Computed values

Ca4In2Ga2PN3 (I4mm) by DFT (PBEsol) (remark: doubtful) → density of states within about 0.4 eV of the Fermi energy 0.172 states/eV per atom
CsHg2InSe4 (I222), As substituting for Se, 1 in 16 by MACE-MPA-0 (machine-learned potential) → ΔE_sub 1.36 eV
intermetallic NbRh₇ (Fm-3m), neutral carbon interstitial, Nb-rich environment, 32 atoms per supercell by PET-OMat-S (machine-learned potential) → defect formation energy 0.64 eV
intermetallic TaNb₂Ru₅ (100) surface (Pbam), slab thickness = 8.1 Å by HSE06 hybrid DFT → density of states within about 0.2 eV of the Fermi energy 0.438 states/eV per atom
chromium tantalum carbide (CrTaC₂) (P4/mmm), (110) surface, slab thickness = 8.6 Å by v2-sregTM → density of states within about 0.2 eV of the Fermi energy 0.568 states/eV per atom, spin polarization near the Fermi level 55.11 %, maximum site-projected spin moment 2.167 Bohr magnetons
Ti8C3N2 (C2/m), (110) surface, 10.2 Å film by HSE06 hybrid DFT → calculated bandgap 0.00 eV
intermetallic Nb₂In (I4/mmm), neutral indium on the niobium site, 27-atom supercell by r2SCAN meta-GGA → density of states within about 0.4 eV of the Fermi energy 0.722 states/eV per atom
hafnium rhodium germanide (HfRh₃Ge₂) (P6₃/mmc) by HSE06 hybrid DFT → density of states within about 0.4 eV of the Fermi energy 0.220 states/eV per atom
tungsten molybdenum chromium carbide (WMoCrC₃) (P3m1), (11-20) surface, slab thickness = 4.3 Å by r2SCAN meta-GGA → average nearest-neighbor distance 2.000 Å, slab thickness between the outermost nuclei 2.724 Å, minimum interatomic distance 1.889 Å
Mn2Pd3Au6 (C2/m), (100) surface, 8.6 Å film by r2SCAN meta-GGA → WF 4.76 eV
AlGaPAs (I-4m2) by GFN1-xTB (tight binding) → mean atomic volume 17.8 Å3/atom
intermetallic RuPtNi₂ (P4/mmm) by DFT (PBEsol) → mean atomic volume 12.3 Å3/atom
Cu2Al2STe3 (C2) by HSE06 hybrid DFT → m_h* (harmonic average over directions) 0.344 m0
intermetallic Pd₂Au₃CuSn₆ (C2/m) by HSE06 hybrid DFT → density of states within about 0.4 eV of the Fermi energy 0.293 states/eV per atom
calcium aluminum silicide (Ca₄Al₃Si) (Pmm2), neutral aluminum interstitial, 32-atom supercell by r2SCAN meta-GGA → density of states within about 0.4 eV of the Fermi energy 0.482 states/eV per atom
erbium silver tungsten oxide (ErAgW₂O₈) (C2/m) by TASK (remark: doubtful) → calculated largest energy gap near the Fermi level 2.221 eV